First-principles data

Al₂Pt₃La in Cmcm by r2SCAN -> reflectance at 450 nm 50 %, reflectance at 550 nm 50 %, reflectance at 633 nm 55 %, reflectance at 650 nm 56 %
Al₅Ni₄La₂ in Fmmm by r2SCAN -> reflectance at 450 nm 50 %, reflectance at 550 nm 53 %, reflectance at 633 nm 50 %, reflectance at 650 nm 49 %
Ru₂ErGe₂ in I4/mmm by r2SCAN -> reflectance at 450 nm 41 %, reflectance at 550 nm 43 %, reflectance at 633 nm 47 %, reflectance at 650 nm 47 %
SrCu4P2 in R-3m by r2SCAN -> reflectance at 450 nm 44 %, reflectance at 550 nm 45 %, reflectance at 633 nm 45 %, reflectance at 650 nm 45 %
CuPd₂Sr₆ in C2/m by r²SCAN+rVV10 -> reflectance at 450 nm 39 %, reflectance at 550 nm 55 %, reflectance at 633 nm 65 %, reflectance at 650 nm 66 %
GaCu₃Sc₄ in R3̄m by r2SCAN -> reflectance at 450 nm 41 %, reflectance at 550 nm 39 %, reflectance at 633 nm 43 %, reflectance at 650 nm 44 %
Pd5Se in Cmmm by r2SCAN -> reflectance at 450 nm 57 %, reflectance at 550 nm 63 %, reflectance at 633 nm 67 %, reflectance at 650 nm 67 %
La4GeAsS2 in P2/m by r²SCAN+rVV10 -> reflectance at 450 nm 30 %, reflectance at 550 nm 27 %, reflectance at 633 nm 27 %, reflectance at 650 nm 28 %